| compound | space group | system | observed | method | remark | result |
|---|---|---|---|---|---|---|
| SnGe₇C₄ | P3m1, no. 156 | +1% axial strain along [112̄0] at fixed cross-section | - | PET-MAD-S 1.6 (machine-learned potential) | without LO-TO splitting | highest Γ-point phonon frequency 700 cm⁻¹ |
| 27R-SiC | R3m, no. 160 | +3% axial strain along [11̄00] at fixed cross-section | unstrained SiC (cubic, F-43m): smallest direct gap 6.0 eV (300 K) | mBJ | - | theoretical E_g (direct) 4.084 eV |
| LaRhC₂ | Amm2, no. 38 | - | - | SevenNet-l3i5 (machine-learned potential) | - | maximum phonon frequency at Γ (simulation cell) 1422 cm⁻¹ |
| InGeTe₃ | P3̄1m, no. 162 | - | - | TPSS | doubtful: it includes the strain energy of another functional's geometry | formation enthalpy -0.2 eV atom⁻¹ |
| SbSO | I4/mmm, no. 139 | under uniaxial strain of +1% in the [110] direction | - | HSE06 | doubtful | theoretical VBM–CBM gap 0.3 eV |
| TaAu | P4/nmm, no. 129 | - | - | BLYP | doubtful: it relaxed to a cell whose proportions differ from the given one's by over 8% | formation enthalpy -0.1 eV atom⁻¹ |
| GeSi5C6 | R3 | - | - | PBEsol | - | static k value 11 |
| Sn₄GeTe₅ | I4, no. 79 | - | - | r2SCAN | - | volume per atom 32 A^3/atom |